Calculated properties

compound; symmetry; method; remark; E_f [eV atom⁻¹]
NbNi5; No. 216; SCAN; doubtful: it includes the strain energy of another functional's geometry; -0.18
Sr2NiSi3; No. 189; r2SCAN; -; -0.53
AmAs; No. 166; r2SCAN; not the ground state; -1.31
Co9CuSn2; No. 164; PBEsol; -; 0.14
NbSeTe; No. 1; PET-OMat-S (machine-learned potential); doubtful: it includes the strain energy of another functional's geometry; -0.62
Sc2InN; R-3m; AM05; doubtful: it includes the strain energy of another functional's geometry; -1.35
Rh3Pt5; No. 119; BEEF-vdW; -; -0.01
Rb4HfS4; No. 121; MS2; doubtful: it includes the strain energy of another functional's geometry; -1.41
Zr6Co4Si3Ge3; No. 38; r²SCAN+rVV10; doubtful: it includes the strain energy of another functional's geometry; -0.80
C7H5As; No. 7; LDA; doubtful: it includes the strain energy of another functional's geometry; 0.34
Ni5AgIn9; No. 157; r2SCAN; -; -0.17
Cd3PbS3Se; No. 123; HSE06; doubtful: it includes the strain energy of another functional's geometry; -0.52
C18H10I2O2S2; No. 14; HSE06+D3(BJ); -; -0.07
Sr4Al5Cd; No. 38; HSE06; -; -0.21
PtFeCo6; No. 65; PET-OMat-S (machine-learned potential); -; -0.01
MgZn3Se4; No. 12; WC; doubtful: it includes the strain energy of another functional's geometry; -0.65
Sc3AuO6; P-1; r2SCAN; doubtful: it includes the strain energy of another functional's geometry; -2.95
SnI3Br; No. 31; r²SCAN+D3(BJ); -; -0.77
Ga3Al5P7As; No. 160; r2SCAN; -; -0.64
NbMn4Mo5; No. 123; r2SCAN; doubtful; 0.17
CuCo5; No. 65; LDA; doubtful: it includes the strain energy of another functional's geometry; 0.13
C28H10F8S4; No. 14; r²SCAN+D3(BJ); -; -0.30
SrTiB4; No. 191; r2SCAN; -; -0.48
LaIrAg; No. 74; LDA; doubtful: it includes the strain energy of another functional's geometry; -0.35